At the r²SCAN+rVV10 level, Sc_Al–Sc_Al pair at the 180° (21-30) domain wall in wurtzite AlN (an IDB* with a kink every 2½ cells, whose step moves those kinks, charge 0, defect at (0.333, 0.667, 0) and (-0.667, -0.333, 0) of the non-polar parent's cell, one defect per 123 Å² of wall) shows a d<sub>min</sub>(Sc) at the lowest-energy domain-wall site of 2.01 angstrom, an AIM charge of Sc (Bader partitioning) at its optimal site at the domain wall of 1.87 e, a shortest bond distance around Sc in the more stable domain of 2.01 angstrom and a Sc Bader charge in the more stable domain of 1.87 e.